## RuSi (Pm-3m), Ni_i diffusion
optB86b-vdW on r2SCAN geometries results
remark: not checked against measurements
migration barrier (in all three dimensions): 0.39 eV
solution energy at the highest saddle (against bulk Ni): 5.62 eV

## diffusion of the pair of substitutional Cl and a vacancy on Al sites along the Σ11 (113)[1-10] symmetric tilt grain boundary in L12 Al3Sc
RPBE results
remark: not checked against measurements; a lower path may exist
migration barrier (along [1-10]): 1.64 eV
migration barrier (along [33-2]): 1.84 eV
migration barrier in the easiest direction minus the bulk's: 0.23 eV
migration barrier in the easiest direction minus the bulk's, plus the segregation energy: -0.62 eV

## BN (F-43m), S_i diffusion, path: the lowest for long-range travel, charge +2
HSE results
remark: a change of spin could lower the barrier; not checked against measurements
migration barrier: 4.94 eV

## diffusion of the pair of substitutional Al and a vacancy on Si sites along the coincidence interface of tetragonal MoSi2(110) with Ti-terminated TiN(111), matched at 4:9 surface cells, rotated by 0.1°, TiN strained by 0.9% and 0.6%
GGA-PBEsol results
remark: the same calculation in r2SCAN missed its lab check; an idealized interface
migration barrier (along [-111]): 2.01 eV
migration barrier (in the plane, perpendicular to [-111]): 2.01 eV
migration barrier in the easiest direction minus the bulk's: 1.39 eV
migration barrier in the easiest direction minus the bulk's, plus the segregation energy: 0.64 eV

## Ti adatom on the C49 TiSi2(110) slab terminated by a layer of Si atoms, most stable rearrangement of the surface atoms found with 1×1 periodicity
RPBE results
remark: the same calculation in r2SCAN missed its lab check on pure metals' adatoms; its lowest form is Si vacancy plus Ti on Si's site plus 2 × Si adatom; a lower path may exist; a lower form of the defect may exist; uses lower magnetic states in which it wasn't relaxed; another, rearranged cut of this plane is lower; this form of the face wouldn't be stable in equilibrium
migration barrier (across [001]): 1.51 eV
activation energy of diffusion, formation plus migration (across [001], stoichiometric crystal at 300 °C): 2.14 eV
saddle-point energy relative to the unreconstructed defect (across [001]): 1.25 eV

## Pd2Si (P-62m), vacancy-assisted Be migration, Pd-site substitutional–vacancy pair, vacancy also on the Pd site
optB86b-vdW on r2SCAN geometries results
remark: not checked against measurements; the whole cell distorts, so it may depend on the cell's size; activation energies built on it missed their lab check
migration barrier (within the (001) plane): 0.95 eV
upper bound on the migration barrier (in all three dimensions): 1.08 eV
top of the highest hop in which the guest moves (above the lowest guest-vacancy pair): 0.52 eV

## TaB2 (P6/mmm), vacancy-assisted Y migration, Ta-site substitutional–vacancy pair, vacancy also on the Ta site
optB86b-vdW on r2SCAN geometries results
remark: not checked against measurements; activation energies built on it missed their lab check
migration barrier (within the (001) plane): 6.17 eV
upper bound on the migration barrier (in all three dimensions): 10.16 eV
top of the highest hop in which the guest moves (above the lowest guest-vacancy pair): 5.63 eV

## IrO2 (P4_2/mnm), Mg_i diffusion
optB86b-vdW on r2SCAN geometries results
remark: not checked against measurements; a structure wasn't relaxed in its final electronic state; too small to resolve in some methods
migration barrier (along [001]): 0.05 eV
migration barrier (in all three dimensions): 2.02 eV

## rutile GeO2 (P4_2/mnm), Ag_i diffusion, path: the lowest for long-range travel along one line, charge +1
r²SCAN results
remark: not checked against measurements
migration barrier: 0.19 eV

## Zr (P6_3/mmc), vacancy-assisted Ir migration, Zr-site substitutional–vacancy pair, vacancy also on the Zr site
PBEsol on r2SCAN geometries results
remark: not checked against measurements
migration barrier (within the (001) plane): 1.08 eV
upper bound on the migration barrier (in all three dimensions): 1.15 eV
top of the highest hop in which the guest moves (above the lowest guest-vacancy pair): 1.08 eV
solute-vacancy binding energy (positive if they attract): 0.31 eV

## NiSi (Pnma), vacancy-assisted Rh migration, Ni sublattice, paired with V_Ni, lattice parameters b < a < c
optB86b-vdW on r2SCAN geometries results
remark: not checked against measurements; activation energies built on it missed their lab check
migration barrier (along [010]): 2.47 eV
upper bound on the migration barrier (in all three dimensions): 2.69 eV
top of the highest hop in which the guest moves (above the lowest guest-vacancy pair): 2.41 eV

## Ti3SiC2 (P6_3/mmc), Nb_i diffusion
PBEsol on r2SCAN geometries results
remark: not checked against measurements; a lower, disordered structure isn't counted
migration barrier (within the (001) plane): 0.42 eV
solution energy at the highest saddle (against bulk Nb): 2.95 eV
energy of the true interstitial above the lowest form, where it takes a host atom's site: 0.09 eV
migration barrier as a true interstitial, never resting on a host atom's site: 0.97 eV

## HfN (Fm-3m), Ir_i diffusion
RPBE on r2SCAN geometries results
remark: not checked against measurements
migration barrier (in all three dimensions): 1.54 eV
solution energy at the highest saddle (against bulk Ir): 9.95 eV
energy of the true interstitial above the lowest form, where it takes a host atom's site: 1.15 eV
migration barrier as a true interstitial, never resting on a host atom's site: 0.40 eV

## Ag (Fm-3m), vacancy-assisted La migration, Ag-site substitutional–vacancy pair, vacancy also on the Ag site
PBEsol on r2SCAN geometries results
remark: not checked against measurements
migration barrier (in all three dimensions): 0.66 eV
top of the highest hop in which the guest moves (above the lowest guest-vacancy pair): 0.12 eV
solute-vacancy binding energy (positive if they attract): 0.36 eV

## diffusion of the interstitial N along the coincidence interface of tetragonal WSi2(110) with Si-terminated 3C-SiC(111), 4:9 lattice match, 0.2° rotation, strains of -1.7% and -2.5% in SiC
RPBE results
remark: the same calculation in r2SCAN missed its lab check; an idealized interface
migration barrier (along [-111]): 1.77 eV
migration barrier (in the plane, perpendicular to [-111]): 1.77 eV
migration barrier in the easiest direction minus the bulk's: 0.96 eV
migration barrier in the easiest direction minus the bulk's, plus the segregation energy: -2.61 eV

## ZrSi2 (Cmcm), Li_i diffusion, with b the longest axis and c the shortest
r²SCAN results
remark: not checked against measurements
migration barrier (within the (010) plane): 2.01 eV
upper bound on the migration barrier (in all three dimensions): 3.93 eV
solution energy at the highest saddle (against bulk Li): 2.85 eV